First-principles data

formula & functional & remark & E$_{th}$ (thermochemical, 0 K) [eV] \\
\hline
gas-phase dissociative electron attachment e⁻ + GaMe(NHtBu) → GaMe + NHtBu⁻ & B2GP-PLYP-D3(BJ)//ωB97X-D3(BJ) & not checked against measurements & 1.22 \\
dissociative electron attachment to gas-phase COF$_2$ yielding F⁻ and FCO & B2GP-PLYP-D3(BJ)//ωB97X-D3(BJ) & not checked against measurements & 1.75 \\
the gas-phase dissociative electron attachment e⁻ + IrOF3 → IrF3⁻ + O & ωB97M-V//ωB97X-D3(BJ) & not checked against measurements; unsure, as CCSD(T) disagrees; a ground state's spin is unsure & 0.75 \\
gas-phase dissociative electron attachment e⁻ + PH2(iPr) → PH(iPr)⁻ + H & PBE0-D3(BJ)//ωB97X-D3(BJ) & not checked against measurements & 2.38 \\
gas-phase DEA channel CuCl(CO) + e⁻ → CuCl⁻ + CO & B2GP-PLYP-D3(BJ)//ωB97X-D3(BJ) & not checked against measurements & 0.59 \\
gas-phase dissociative electron attachment e⁻ + SiCl2(SMe2) → SiCl(SMe2)⁻ + Cl & ωB97M-V//ωB97X-D3(BJ) & not checked against measurements; a ground state's spin is unsure & 3.74 \\
gas-phase ion-pair formation e⁻ + Zr(vinyl)4 → Zr(vinyl)3⁺ (rearranged) + C2H3⁻ + e⁻ & PBE0-D3(BJ)//ωB97X-D3(BJ) & not checked against measurements & 8.00 \\
gas-phase dissociative ionization e⁻ + GaMe2(PH3) → GaMe(PH3) + CH3⁺ + 2 e⁻ & ωB97M-V//ωB97X-D3(BJ) & not checked against measurements & 11.22 \\
the gas-phase dissociative electron attachment e⁻ + Ru(OAc)3 → Ru(OAc)2⁻ + OAc & B2GP-PLYP-D3(BJ)//ωB97X-D3(BJ) & not checked against measurements & 2.09 \\
SeO⁺ formation from gas-phase SeOCl (e⁻ + SeOCl → SeO⁺ + Cl + 2e⁻) & PBE0-D3(BJ)//ωB97X-D3(BJ) & not checked against measurements & 12.52 \\
appearance of F⁺ from gaseous ScF$_2$ under electron impact (co-products: ScF + 2 e⁻) & PBE0-D3(BJ)//ωB97X-D3(BJ) & not checked against measurements & 23.87 \\
gas-phase dissociative ionization e⁻ + RuCpMe(CO) → RuMe(CO) + Cp⁺ + 2 e⁻ & B2GP-PLYP-D3(BJ)//ωB97X-D3(BJ) & not checked against measurements & 12.21 \\
appearance of F⁺ from gaseous SnFI$_3$ under electron impact (co-products: SnI$_3$ + 2 e⁻) & r2SCAN-D4//ωB97X-D3(BJ) & not checked against measurements & 21.91 \\
the gas-phase dissociative electron attachment e⁻ + Ag(C2H4) → Ag⁻ + C2H4 & r2SCAN-D4//ωB97X-D3(BJ) & not checked against measurements & -1.04 \\
dissociative electron capture by gaseous SiFI3 to give SiFI2⁻ and atomic iodine & PBE0-D3(BJ)//ωB97X-D3(BJ) & not checked against measurements & -0.03 \\
the gas-phase dissociative electron attachment e⁻ + SiF4(NH3) → SiF3(NH3) + F⁻ & r2SCAN-D4//ωB97X-D3(BJ) & not checked against measurements & 3.40 \\